Simulation summary

formula & case & functional & remark & result \\
\hline
amorphous indium gallium oxide with an atomic In:Ga ratio of 1:5 & O atom (bonded to 3 Ga at 1.86 to 1.97 Å), quenched structure 8, no defects & r²SCAN with semicore states & such values missed their lab check; a learned potential made the glass & electric quadrupole coupling constant C_Q of the O-17 nucleus 5.54 MHz \\
amorphous gallium zinc oxide with an atomic Ga:Zn ratio of 1:2 & O atom (bonded to 1 Ga and 3 Zn; 3.44 Å from the defect) at an O vacancy (charge +2; the missing O was bonded to 1 Ga and 2 Zn; nearest metals Zn at 1.8 Å, Ga at 1.9 Å, Zn at 2.2 Å, Ga at 3.1 Å and Zn at 3.4 Å) & LAK on r²SCAN geometries & such values missed their lab check; a learned potential made the glass; includes a lasting rearrangement of the glass & electric quadrupole coupling constant C_Q of the O-17 nucleus -2.22 MHz \\
amorphous phase of In-Ga-Zn-O with 1:1:4 cation stoichiometry & O atom (bonded to 1 In, 1 Ga and 2 Zn; 2.79 Å from the defect) at interstitial H (charge +1; as a hydroxyl; nearest metals Zn at 2.4 Å, Zn at 2.4 Å, Zn at 2.4 Å, Zn at 2.6 Å and In at 2.7 Å) & HSE06 on r²SCAN geometries & such values missed their lab check; a learned potential made the glass; includes a lasting rearrangement of the glass & electric quadrupole coupling constant C_Q of the O-17 nucleus -3.60 MHz \\
amorphous In-Zn oxide (In:Zn = 2:1) & O atom (bonded to 3 In; 3.09 Å from the defect) at interstitial H (charge +1; as a hydroxyl; nearest metals In at 2.6 Å, In at 2.6 Å, In at 2.9 Å, In at 3.4 Å and In at 3.5 Å) & HSE06 on r²SCAN geometries & such values missed their lab check; a learned potential made the glass; the sign means little, as η is near 1 & electric quadrupole coupling constant C_Q of the O-17 nucleus -2.09 MHz \\
amorphous indium gallium oxide with an atomic In:Ga ratio of 1:1 & O atom (bonded to 2 In and 1 Ga; 2.69 Å from the defect) at an O vacancy holding one H (charge -1; as H on metal; the missing O was bonded to 2 In and 1 Ga; nearest metals Ga at 1.9 Å, In at 2.3 Å, In at 2.5 Å, In at 3.6 Å and Ga at 3.7 Å) & HSE06 on r²SCAN geometries & such values missed their lab check; a learned potential made the glass; it may ionize in a larger cell; metals trap two of the electrons, and in HSE06 such forms are almost never as stable as charge +1 & electric quadrupole coupling constant C_Q of the O-17 nucleus 6.29 MHz \\
amorphous phase of In-Ga-Zn-O with 2:1:1 cation stoichiometry & O atom (bonded to 3 In and 1 Zn at 2.04 to 2.26 Å), quenched structure 8, no defects & LAK on r²SCAN geometries & such values missed their lab check; a learned potential made the glass & electric quadrupole coupling constant C_Q of the O-17 nucleus -3.31 MHz \\
amorphous phase of In-Ga-Zn-O with 1:2:1 cation stoichiometry & O atom (bonded to 1 In, 1 Ga and 1 Zn; 2.86 Å from the defect) at interstitial H (charge -1; as H on metal; nearest metals Ga at 1.7 Å, In at 2.1 Å, Zn at 3.5 Å, Ga at 3.6 Å and Ga at 3.8 Å) & LAK on r²SCAN geometries & such values missed their lab check; a learned potential made the glass; usually not the lowest form at this charge; includes a lasting rearrangement of the glass & electric quadrupole coupling constant C_Q of the O-17 nucleus 4.94 MHz \\
amorphous phase of In-Ga-Zn-O with 3:2:1 cation stoichiometry & O atom (bonded to 3 In and 1 Ga; 3.69 Å from the defect) at interstitial H (charge -1; as H on metal; nearest metals Zn at 1.8 Å, In at 1.9 Å, Ga at 2.6 Å, Ga at 3.0 Å and In at 3.0 Å) & HSE06 on r²SCAN geometries & such values missed their lab check; a learned potential made the glass; usually not the lowest form at this charge & electric quadrupole coupling constant C_Q of the O-17 nucleus -3.90 MHz \\
amorphous indium zinc oxide with an atomic In:Zn ratio of 5:1 & O atom (bonded to 2 In and 2 Zn; 3.55 Å from the defect) at an O vacancy holding two H (charge +2; as one H on metal and a hydroxyl; the missing O was bonded to 3 In; nearest metals In at 2.0 Å, In at 2.1 Å, In at 2.3 Å, Zn at 3.4 Å and In at 3.6 Å) & LAK on r²SCAN geometries & such values missed their lab check; a learned potential made the glass & electric quadrupole coupling constant C_Q of the O-17 nucleus 2.66 MHz \\
amorphous phase of In-Ga-Zn-O with 1:3:6 cation stoichiometry & O atom (neighbours Ga at 1.93 Å (which has 4 O), Zn at 1.97 Å (4 O), Zn at 1.99 Å (3 O), In at 2.16 Å (5 O); 2.54 Å from the defect) at an O vacancy (charge +2; the missing O was bonded to 1 Ga and 3 Zn; nearest metals Zn at 2.0 Å, Zn at 2.5 Å, Zn at 2.8 Å, Zn at 2.8 Å and Ga at 3.0 Å) & r2SCAN & such values missed their lab check; a learned potential made the glass; includes a lasting rearrangement of the glass & electric quadrupole coupling constant C_Q of the O-17 nucleus 1.76 MHz; quadrupolar asymmetry parameter η$_Q$ 0.77 \\
amorphous indium gallium oxide with an atomic In:Ga ratio of 3:1 & O atom (bonded to 2 In and 1 Ga; 2.52 Å from the defect) at an O vacancy (charge +2; the missing O was bonded to 3 In and 1 Ga; nearest metals In at 2.1 Å, In at 2.2 Å, In at 2.6 Å, Ga at 2.6 Å and In at 3.6 Å) & r2SCAN & such values missed their lab check; a learned potential made the glass & electric quadrupole coupling constant C_Q of the O-17 nucleus 5.96 MHz; quadrupolar asymmetry parameter η$_Q$ 0.57 \\
amorphous indium zinc oxide with an atomic In:Zn ratio of 1:3 & O atom (bonded to 1 In and 2 Zn; to 1 In and 3 Zn without the defect; 2.00 Å from the defect) at interstitial H (charge +1; as a hydroxyl; nearest metals Zn at 2.3 Å, Zn at 2.4 Å, Zn at 2.5 Å, Zn at 2.8 Å and In at 3.3 Å) & LAK on r²SCAN geometries & such values missed their lab check; a learned potential made the glass; includes a lasting rearrangement of the glass & electric quadrupole coupling constant C_Q of the O-17 nucleus 3.72 MHz \\
amorphous phase of In-Ga-Zn-O with 1:4:1 cation stoichiometry & O atom (bonded to 1 In and 2 Ga; 3.43 Å from the defect) at interstitial H (charge -1; as H on metal; nearest metals In at 1.9 Å, In at 2.1 Å, Ga at 2.8 Å, In at 3.0 Å and Ga at 3.0 Å) & LAK on r²SCAN geometries & such values missed their lab check; a learned potential made the glass; usually not the lowest form at this charge & electric quadrupole coupling constant C_Q of the O-17 nucleus 4.79 MHz \\
amorphous gallium zinc oxide with an atomic Ga:Zn ratio of 2:1 & O atom (bonded to 2 Ga and 1 Zn at 1.81 to 1.97 Å), quenched structure 7, no defects & LAK on r²SCAN geometries & such values missed their lab check; a learned potential made the glass & electric quadrupole coupling constant C_Q of the O-17 nucleus 5.41 MHz \\
amorphous phase of In-Ga-Zn-O with 4:2:3 cation stoichiometry & O atom (of a hydroxyl; neighbours In at 2.15 Å (which has 5 O), In at 2.34 Å (6 O), In at 2.52 Å (5 O); H at 0.978 Å; 0.98 Å from the defect) at interstitial H (charge +1; as a hydroxyl; nearest metals In at 2.6 Å, In at 2.7 Å, In at 2.8 Å, In at 2.9 Å and Ga at 3.1 Å) & LAK on r²SCAN geometries & such values missed their lab check; a learned potential made the glass; the sign means little, as η is near 1 & electric quadrupole coupling constant C_Q of the O-17 nucleus -6.12 MHz; quadrupolar asymmetry parameter η$_Q$ 0.82 \\
amorphous In-Ga oxide (In:Ga = 1:2) & O atom (bonded to 2 In and 1 Ga; 3.34 Å from the defect) at an O vacancy (charge 0; the missing O was bonded to 2 In and 2 Ga; nearest metals Ga at 1.5 Å, In at 1.8 Å, In at 2.2 Å, Ga at 2.5 Å and Ga at 3.7 Å) & LAK on r²SCAN geometries & such values missed their lab check; a learned potential made the glass & electric quadrupole coupling constant C_Q of the O-17 nucleus 4.48 MHz \\